Simulation summary

ScInSSe (space group R3m) / MACE-MPA-0 (machine-learned potential) / lowest zone-centre optic mode frequency (negative when imaginary): 45.50 cm-1
YCuZn5 (space group P4/mmm) / PET-OMat-S (machine-learned potential) / lowest zone-centre optic mode frequency (negative when imaginary): 27.29 cm-1
Mg5S2Te4Zn (space group P3m1), -1.2% equibiaxial strain in (0001) / HSE06 hybrid DFT / lowest zone-centre optic mode frequency (negative when imaginary): 23.98 cm-1
Ge3Nb4Sn (space group Pm) / HSE06 hybrid DFT / lowest zone-centre optic mode frequency (negative when imaginary): -86.68 cm-1
HfVW2 (space group F-43m) / PET-OMAD-S (machine-learned potential) / lowest zone-centre optic mode frequency (negative when imaginary): 144.3 cm-1
K6O2S (space group P-31m), under 3 GPa / HSE06 hybrid DFT / lowest zone-centre optic mode frequency (negative when imaginary): -47.53 cm-1
α-bismuth ferrite, +2% equibiaxial strain in (10-10) / GGA-PBEsol / lowest zone-centre optic mode frequency (negative when imaginary): 82.16 cm-1
scheelite lanthanum niobate / r2SCAN meta-GGA / lowest zone-centre optic mode frequency (negative when imaginary): 87.70 cm-1 / orientationally averaged electronic relative permittivity εr,∞: 4.328 / directionally averaged long-wavelength refractive index: 2.080 / birefringence n∥ − n⊥ relative to the optic axis: -0.049; vs lab value: LaNbO4 (C2/c): refractive index = 2.2 (at 589 nm, greatest principal value)
Ga3Pt2Sr (space group P6/mmm) / SevenNet-l3i5 (machine-learned potential) / lowest zone-centre optic mode frequency (negative when imaginary): 30.46 cm-1
Be3Cu5S6Se2 (space group P3m1) / MACE-MPA-0 (machine-learned potential) / lowest zone-centre optic mode frequency (negative when imaginary): 29.12 cm-1
AlNi2Pt (space group I-4m2) / MACE-MPA-0 (machine-learned potential) / lowest zone-centre optic mode frequency (negative when imaginary): 125.4 cm-1
AuCa2Cu (space group Fm-3m) / HSE06 hybrid DFT / lowest zone-centre optic mode frequency (negative when imaginary): 53.46 cm-1
chalcopyrite copper aluminum disulfide, +1.5% equibiaxial strain in (110) / HISS / lowest zone-centre optic mode frequency (negative when imaginary): 81.66 cm-1
Cu2LaLuO2Te2 (space group P4mm), same cell size and shape as LaLuCu2O2Se2 / r2SCAN meta-GGA / lowest zone-centre optic mode frequency (negative when imaginary): 56.67 cm-1
Cd3Hf2In6La (space group C2/m) / GGA-PBEsol / lowest zone-centre optic mode frequency (negative when imaginary): 60.51 cm-1
InPt3Sb (space group P-6m2) / MACE-MPA-0 (machine-learned potential) / lowest zone-centre optic mode frequency (negative when imaginary): 42.69 cm-1
WC-type niobium nitride (space group P-6m2), applied [11-20]–[0001] shear of +3.6% / GGA-PBEsol / lowest zone-centre optic mode frequency (negative when imaginary): 487.8 cm-1
PPd2 (space group Fm-3m), same cell size and shape as Cu2P / DFT-LDA / lowest zone-centre optic mode frequency (negative when imaginary): 226.7 cm-1
Na5CuO2Te (space group P4/mmm) / GGA-PBEsol / lowest zone-centre optic mode frequency (negative when imaginary): 92.70 cm-1 / orientationally averaged electronic relative permittivity εr,∞: 3.977 / lattice thermal conductivity (κxx + κyy + κzz)/3 at 300 K: 2.406 W/(m·K) / κL perpendicular to c at 300 K: 2.684 W/(m·K) / lattice thermal conductivity in the c direction at 300 K: 1.850 W/(m·K) / mean phonon thermal conductivity κph at 300 K, excluding phonon-isotope scattering: 2.418 W/(m·K)
SSb4SeTe4 (space group Pm) / rVV10 / lowest zone-centre optic mode frequency (negative when imaginary): 21.15 cm-1
MgSSeZn (space group P-4m2), +2% equibiaxial strain in (001) / GGA-PBEsol / lowest zone-centre optic mode frequency (negative when imaginary): 54.34 cm-1 / orientationally averaged electronic relative permittivity εr,∞: 5.537 / directionally averaged long-wavelength refractive index: 2.353 / birefringence n∥ − n⊥ relative to the optic axis: -0.058
MoNb5 (space group Cmmm), uniaxial [010] strain of -1.2% / HSE06 hybrid DFT (remark: doubtful: differences from other cells or methods may come from unequal k-meshes, smearings or other settings) / lowest zone-centre optic mode frequency (negative when imaginary): 118.8 cm-1
wurtzite GaN (space group P63mc), +2.25% shear strain between [1-100] and [11-20] / HISS / lowest zone-centre optic mode frequency (negative when imaginary): 150.9 cm-1
C4SiTiW2 (space group P3m1) / r2SCAN meta-GGA / lowest zone-centre optic mode frequency (negative when imaginary): 67.82 cm-1
MoPt2-type Pt2W / GGA-PBEsol / lowest zone-centre optic mode frequency (negative when imaginary): 111.9 cm-1
GeS6TiZr (space group P3m1) / HSE06+D3(BJ) / lowest zone-centre optic mode frequency (negative when imaginary): 34.04 cm-1
Na2SiN2 (space group C2/m) / GGA-PBEsol (remark: doubtful: it relaxed to a cell whose proportions differ from the given one's by over 8%) / lowest zone-centre optic mode frequency (negative when imaginary): 108.1 cm-1
1T-tin diselenide (space group P-3m1) / HSE06+D3 / lowest zone-centre optic mode frequency (negative when imaginary): 117.9 cm-1
AuSn (space group P2_1/m) / PET-OMat-S (machine-learned potential) / lowest zone-centre optic mode frequency (negative when imaginary): 31.30 cm-1
Fe4TaTi (space group F-43m) / GAM (remark: doubtful) / lowest zone-centre optic mode frequency (negative when imaginary): 146.6 cm-1
MnHfBr6 (space group R-3) / r2SCAN meta-GGA / lowest zone-centre optic mode frequency (negative when imaginary): 59.55 cm-1
Ga2In2LuN5 (space group Imm2) / r2SCAN meta-GGA / lowest zone-centre optic mode frequency (negative when imaginary): 72.85 cm-1 / lattice thermal conductivity (κxx + κyy + κzz)/3 at 300 K: 40.66 W/(m·K) / mean phonon thermal conductivity κph at 300 K, excluding phonon-isotope scattering: 41.87 W/(m·K)